When a surface O atom (bonded to 4 La; 0.9 Å below the adsorbate-free surface's top heavy atom) beside reacted HBr (split into Br (on La) and H (on O)) on bare hexagonal La2O3(0001) (coverage 0.83 per nm²) is calculated with HSE06 ΔSCF on r2SCAN+rVV10 geometries (remark: its lab check passed, but had no case like this; the substrate's O line converged slowly; other products may be lower; a little less sure, as it converged slowly), the XPS chemical shift of O 1s from the substrate component is -0.14 eV.

We ran PBEsol ΔSCF on r2SCAN+rVV10 geometries on an O atom (bonded to H and C; donating an H bond to O) of intact adsorbed EtCOOH on hydroxylated anatase TiO2(001) slab with 4.7 terminally bound OH per nm² of surface (at a coverage of 0.78/nm²) (remark: not checked against measurements; the real surface's full reconstruction is left out) and found that its core-level O 1s binding-energy shift (relative to O bonded to H and C in gaseous EtCOOH) is -1.58 eV.

When an O atom (bonded to C) of gaseous formaldehyde (HCHO) (molecule in vacuo) is calculated with all-electron r2SCAN ΔSCF on r2SCAN+rVV10 geometries, the ΔBE(O 1s) vs. gas-phase H2O (reference O bonded to 2 H) is -0.45 eV.

When an O atom (in Cl2HHfO; bonded to H and Hf, and to Hf of the surface) of the adsorbed product of the step O-HfCl3* + H2O → O-HfCl2(OH)* + HCl (earlier: HfCl4 binds at O-H and loses Cl as HCl) on hydroxylated monoclinic HfO2(001), with 7.6 bridging OH per nm² (coverage 0.95 per nm²) is calculated with HSE06 ΔSCF on r2SCAN+rVV10 geometries (remark: not checked against measurements; the product may have lower forms), the ΔBE(O 1s) vs. gas-phase H2O (reference O bonded to 2 H) is -2.65 eV.